Au4Ag2CdSn2 (Cm, #8) by HSE06 hybrid DFT (remark: doubtful: the cell and its end members may not have kept one structure) → Au4Ag2Cd3–Au4Ag2Sn3 mixing energy (C2/m endmembers as reference) 4.166 meV per atom